First-principles data

Crystal	Space group	System	Functional	Density of electronic states g(E) within roughly 0.4 eV on either side of the Fermi level [states/eV per atom]
Hf$_3$S$_4$Te$_2$	P$\bar{3}$m1	neutral sulfur-site vacancy (site 2 of 2), 36-atom cell	TASK	0.163
intermetallic SrPtCuZn	R3m	substitutional silver on the zinc site, 1 in 8	r²SCAN+D3(BJ)-ATM	0.354